First-principles data

Crystal & Space group & Case & Method & Remark & Defect formation energy [eV] \\
\hline
Ca4PBiO & I4mm & neutral P interstitial, 35-atom cell, from the pure elements & vdW-DF-cx & doubtful: it includes the strain energy of another functional's geometry & 0.8 \\
Ca2NI & R-3m & neutral I vacancy, 28-atom cell, from the pure elements & GGA-PBEsol & - & 3.2 \\
GeSi$_4$C & P3m1 & neutral $\mathrm{Si_{C}}$ defect, pure-element reservoirs, 24-atom supercell & GGA-PBEsol & - & -1.7 \\
Ge$_3$Si & P3m1 & neutral $\mathrm{Si_{Ge}}$ defect (site 3 of 9), supercell of 36 atoms, under germanium-rich conditions & LDA & - & -0.1 \\
AlGa$_2$P$_2$As & P3m1 & neutral $\mathrm{Al_{i}}$ defect, pure-element reservoirs, 24-atom supercell & SevenNet-l3i5 (machine-learned potential) & - & 2.3 \\
Li$_2$K$_4$AsP & Amm2 & neutral $\mathrm{V_{K}}$ defect (site 2 of 2), 32-atom supercell, -3% in-plane biaxial strain, (001)-oriented in the ordered crystal's frame, pure-element reservoirs & GGA-PBE & - & 1.2 \\
Ru (ruthenium) & Fm$\bar{3}$m & neutral $\mathrm{V_{Ru}}$ defect, pure-element reservoirs, 27-atom supercell & r²SCAN & - & 2.5 \\
Ga$_3$InSeS$_3$ & P3m1 & neutral $\mathrm{In_{Ga}}$ defect (site 1 of 3), pure-element reservoirs, 32-atom supercell & r2SCAN+D3(BJ)-ATM & - & 0.2 \\
ZnMgO$_2$ & Cm & neutral $\mathrm{Cu_{i}}$ defect, pure-element reservoirs, 32-atom supercell & GGA-PBE & - & 3.6 \\
Al$_2$GaIn$_3$As$_6$ & P3m1 & neutral $\mathrm{V_{Al}}$ defect (site 2 of 2), pure-element reservoirs, 36-atom supercell & GGA-PBEsol & doubtful & 2.9 \\
ZnLaSbO & P4/nmm & neutral $\mathrm{V_{Zn}}$ defect, pure-element reservoirs, 32-atom supercell & GGA-PBE & doubtful & 0.3 \\
Al$_{12}$MoWTa$_2$ & Pmmm & neutral $\mathrm{O_{i}}$ defect, pure-element reservoirs, 32-atom supercell & LAK & doubtful: it includes the strain energy of another functional's geometry & -1.2 \\